Calculations on an O atom (bonded to 2 In and 1 Ga; 3.80 Å from the defect) at an O vacancy (charge 0; the missing O was bonded to 3 In; nearest metals In at 1.7 Å, In at 1.8 Å, In at 2.1 Å, Zn at 3.1 Å and In at 3.2 Å) in amorphous InGaZnO4 with r²SCAN (remark: such values missed their lab check; a learned potential made the glass) yield a C_Q(¹⁷O) of 5.68 MHz and an electric field gradient asymmetry parameter of 0.62.